Simulation summary

With r²SCAN+rVV10, we obtain for TiSiO$_4$ [Cmmm, #65] (remark: doubtful: it includes the strain energy of another functional's geometry) a formation energy per atom of -3.1 eV/atom.
With SevenNet-l3i5 (machine-learned potential), we obtain for Ga$_6$AlN$_7$ [C2/m, #12] a softest optical mode frequency at q = 0 (negative if unstable) of 83.86 1/cm.
Calculations on ordered InCl$_{0.5}$I$_{0.5}$ [Amm2, #38] (+0.75% uniaxial strain parallel to [010]) with rev-vdW-DF2 yield an a of 4.665 Å, a b-axis length of 4.713 Å, a c lattice constant of 12.29 Å, a density of 4.818 g/cc, an average nearest-neighbor distance of 3.015 Å and a minimum first-shell distance around I of 3.196 Å.
With GGA-PBE, we obtain for ZrTa$_2$ [I4/mmm, #139] a mean density of states in a window of roughly ±0.2 eV centred on E$_F$ of 1.287 states/eV per atom.
With RPBE, we obtain for C14 Laves phase NbFe2 [P63/mmc] (+2% biaxial strain in the (0001) plane, other dimensions held) a calculated electronic band gap of 0.0 eV.
Calculations on ordered K$_{0.5}$Li$_{0.5}$O$_4$I [R-3m, #166] (under 7.5 GPa) with GGA-PBEsol yield an a of 5.450 Å, a c lattice constant of 18.42 Å, a density of 4.499 g/cc, an average nearest-neighbor distance of 1.871 Å, a minimum first-shell distance around Li of 2.219 Å and a longest Li bond length in the first coordination shell of 2.219 Å.
Calculations on AlW$_3$Mo$_4$ [P2, #3] with EAM (force field) yield an atomic volume of 16 Å3/atom.
Calculations on Y$_3$NbO$_7$ [Cmmm, #65] (under 5 GPa) with PW91 yield an atomic volume of 13 Å3/atom.